r2SCAN+rVV10 run on bare Co(0001), Cl atom (bonded to 3 Co of the surface; one of 2 alike) of reacted AlCl3 (split into AlCl (on Co) and 2 × Cl (on Co)), coverage 1.19 per nm² (remark: other products may be lower) finished: shortest bond length Cl-Co (to the surface) = 2.31 Å, longest bond length Cl-Co (to the surface) = 2.37 Å, height above the adsorbate-free surface's top heavy atom = 1.9 Å